formula	space group	method	remark	energy of mixing ΔE_mix (reference states: PbSiO4 and PbGeO4, both in space group Pmn21) [meV per atom]
Pb2SiGeO8	Pm	HSE06 hybrid DFT	doubtful: it includes the strain energy of another functional's geometry	2.761